Formula, Case, Theory, Length of the shortest adsorbate-to-surface O-Cu bond [angstrom]
adsorbed OH on bare Cu(110), "adsorbed without dissociation, 0.93/nm²", vdW-DF2, 1.99